Computed values

## aqueous-phase H3O⁺-promoted hydrolysis of the Si–O linkage in Si(OH)3-OH, with 6 extra explicit water molecules and 1 M etchant, via an associative route
ωB97M-V/C-PCM//B3LYP-D4 results
remark: this method missed its lab check; probably too high, as the hydronium must stay beside the bond
complexation free energy at 25 °C (reactant complex minus separated reactants): 17.3 kJ mol⁻¹
free energy of intermediate 1 (adduct) at 25 °C with respect to the separated reactants: 62.9 kJ mol⁻¹
ΔG of the second intermediate vs. separated reactants (adduct, 25 °C): 62.5 kJ mol⁻¹
G_rel of the 3rd TS (Si-O bond-breaking step, T = 25 °C, zero at isolated reactants): 60.7 kJ mol⁻¹
G_rel of the product complex (25 °C, reference: infinitely separated reactants): 21.0 kJ mol⁻¹

## β-Si3N4(0001) with 6.0 NH2 and 6.0 NH per nm², reaction Al-N-H* + AlMe3 → Al-N-AlMe2* + CH4 (next cycle's ligand exchange; following N-H* + AlMe3 → N-AlMe2* + CH4 and then N-AlMe2* + NH3 → N-AlMe(NH2)* + CH4 and then N-AlMe(NH2)* + NH3 → N-Al(NH2)2* + CH4; the grafted Al is bonded to one N and two NH2 of the surface), 1.50 nm² cell
HSE06-D3(BJ)//r²SCAN+rVV10 results
remark: other bonds change too
calculated band gap of the thin slab at the transition state (surface states included): 4.46 eV
calculated gap between the highest occupied and lowest unoccupied levels of the reacted thin slab (surface states included, any gaseous product removed): 4.44 eV
E_HOMO (slab, vs. vacuum, after reaction, any gas product removed): -5.55 eV
post-reaction slab LUMO (vs. vacuum, any volatile product removed): -1.12 eV

## amorphous In-Ga-Zn oxide (In:Ga:Zn = 1:4:1), Zn atom (bonded to 5 O at 1.96 to 2.49 Å), defect-free, quenched sample 3
r²SCAN with semicore states results
remark: such values missed their lab check; a learned potential made the glass
⁶⁷Zn C_Q: 18.2 MHz

## gaseous HfS2, name: hafnium disulfide
binary-encounter-Bethe (BEB) theory on G0W0 levels//ωB97X-D3(BJ) results
remark: not checked against measurements
Maxwellian-averaged ionization rate coefficient at an electron temperature of 2 eV: 1.3e-15 m³/s
Maxwellian-averaged ionization rate coefficient at an electron temperature of 3 eV: 8e-15 m³/s
Maxwellian-averaged ionization rate coefficient at an electron temperature of 5 eV: 3.9e-14 m³/s
Maxwellian-averaged ionization rate coefficient at an electron temperature of 10 eV: 1.5e-13 m³/s